Simulation summary

Y₂Pd₂In in Immm, No. 71
functional: r2SCAN
Vzz at the In nucleus: 7.31 ×10²¹ V/m²
EFG asymmetry parameter η at the In site: 0.73
magnitude of e²qQ/h at the In site: 136 MHz
highest-frequency In NQR line: 21.7 MHz